Compound  Method  dTS(C-N), breaking bond [Å]  ν‡ (magnitude of the imaginary frequency, fixed slab) [1/cm]  net Bader charge of the adsorbate at the transition state [e]  ΔZPE‡ (forward) [eV]
CH₃CCH₂N(CH₃)CH₃(a) → N(CH₃)₂(a) + CH₃CCH₂(a) at the Al-terminated Ni₂Al₃(10-11) surface  rev-vdW-DF2  2.43  101  -1.66  -0.15